Computed values

1. Sr2BaSi3O9 in R3m: HSE06 density ρ 5.415 g/cm3, average nearest-neighbor distance ⟨dNN⟩ 1.975 Å, a-axis lattice constant 5.394 Å, cell parameter along the c axis 19.75 Å, Ba–neighbour distance averaged over the 12 closest atoms 2.752 Å, Sr–neighbour distance averaged over the 12 closest atoms 2.735 Å
2. IrGe2 in Fm-3m, (110) surface, 8.4 Å film: LDA vacuum work function 4.66 eV
3. Cr3TiTe8 in R-3m: rev-vdW-DF2 ΔHf -0.27 eV atom⁻¹
4. Pd4W in R-3m: r2SCAN+SOC DOS near EF (about ±0.4 eV) 1.042 states/eV per atom
5. Ti5TaCo4 in P4/mmm: r2SCAN+rVV10 (remark: doubtful: it includes the strain energy of another functional's geometry) ΔHf -0.33 eV atom⁻¹
6. ZnC2O4 in P21/c, Ga substituting for Zn, 1 in 6: LDA (remark: doubtful: it includes the strain energy of another functional's geometry) substitutional energy 0.78 eV
7. In8As7Sb in I-42m, neutral Sb-on-As antisite (site 2 of 3), 32-atom cell, from the pure elements: MACE-MPA-0 (machine-learned potential) energy of formation 0.39 eV
8. Sc2MgO in R3m, (11-20)-oriented surface, 4.8 Å slab: v2-sregTM vacuum work function 3.34 eV
9. ordered LiInS0.5Te1.5 in C2, neutral tellurium-site vacancy (V(Te)) (site 2 of 2), calculated in a cell of 32 atoms: evGW@r2SCAN computed maximum bandgap in the neighbourhood of the Fermi energy 2.373 eV, computed gap between the highest occupied and lowest unoccupied levels 2.373 eV
10. ordered Mg0.25Hg0.5Zn0.25S in P3m1, copper-for-mercury substitution (Cu(Hg)) (site 2 of 2), 1 out of 8: PBEsol+U (remark: doubtful: the moment doesn't fit the electron count, so bands are partly filled on this k-mesh) computed maximum bandgap in the neighbourhood of the Fermi energy 0.460 eV, computed gap between the highest occupied and lowest unoccupied levels 0.000 eV
11. BiLaKCsSe4 in P2/m: SevenNet-0 (machine-learned potential) ΔHf -1.31 eV atom⁻¹
12. SnCu3 in P63/mmc, gold-for-tin substitution (Au(Sn)), 25% Au substitution: r2SCAN a-axis lattice constant 5.431 Å, cell parameter along the c axis 4.305 Å, average distance from the dopant site to its 12 nearest neighbors 2.706 Å, relative change in volume per atom -2.136 %
13. Ca6AgGa5 in Cmmm, (010) surface, 23.0 Å film: LDA (remark: doubtful: it includes the strain energy of another functional's geometry) surface energy per unit area 0.90 J m-2
14. Al8TaTi3 in Amm2, neutral titanium-site vacancy (V(Ti)) (site 1 of 3), 36-atom cell, chemical potentials of the pure elements: HSE06 (remark: doubtful: it includes the strain energy of another functional's geometry) energy of formation 2.05 eV
15. GaNiV in I4mm: PBEsol+DMFT highest long-lived on-site d-electron moment in the paramagnetic (PM) phase 0.282 Bohr magnetons, largest instantaneous d-electron local moment 1.922 Bohr magnetons, quasiparticle mass renormalisation 1.388
16. Pb2SrCs2Se4 in C2/m, (010)-oriented surface, 8.6 Å slab: HSE06 ionization potential (IP) 4.68 eV
17. GaIn2P2As in Cm, lead-for-indium substitution (Pb(In)) (next to 1 As and 3 P), 1 out of 12: TASK (remark: doubtful) net magnetic moment of the simulation cell (spin only) 0.248 Bohr magnetons, highest spin moment of any atom 0.030 Bohr magnetons
18. Ba4Sr5Ir in I4/mmm, neutral Ir interstitial, 30-atom cell, from the pure elements: r2SCAN+SOC energy of formation -0.26 eV
19. ZnPd2Mg6 in P-3m1, (11-20)-oriented surface, 4.6 Å slab: rev-vdW-DF2 vacuum work function 3.43 eV
20. ordered Zn0.5Cd0.5SiAs2 in I-4: LDA CBM effective mass 0.07 mₑ
21. LaRu in P63/mmc, (11-20) surface, 7.3 Å film: SOGGA (remark: doubtful: it includes the strain energy of another functional's geometry) surface energy per unit area 1.28 J m-2
22. CsZnInP2 in C2/m: MS-PBEl mh* (harmonic average over directions) 0.721 mₑ
23. NiPdScMg in F-43m, neutral magnesium-site vacancy (V(Mg)), calculated in a cell of 32 atoms: OFR2 DOS near EF (about ±0.4 eV) 0.611 states/eV per atom
24. Hf4C3O in Cmmm, nitrogen-for-carbon substitution (N(C)) (site 1 of 2), 1 out of 12: v2-sregTM DOS near EF (about ±0.4 eV) 0.228 states/eV per atom